Calculated properties

When TiGeO4 (Cmmm) (on the lattice of SiGeO4) is calculated with HSEsol, the calculated band gap is 3.17 eV.
When tetragonal barium titanium tantalum oxide (Ba2TiTaO6) (P4/mmm, No. 123) (-2.25% (001) biaxial strain) is calculated with vdW-DF-cx, the volume is 12.8 Å³/atom.
When hexagonal Ga3PAs2 (P6_3mc, No. 186) is calculated with GGA-PBE, the density is 4.749 g/cm³, the mean distance to the nearest neighbour is 2.435 Å, the lattice constant a is 3.993 Å and the lattice constant c is 19.75 Å.
When rhombohedral magnesium zinc oxide (MgZnO2) (R-3m, No. 166) is calculated with GGA-PBEsol, the volume is 9.5 Å³/atom.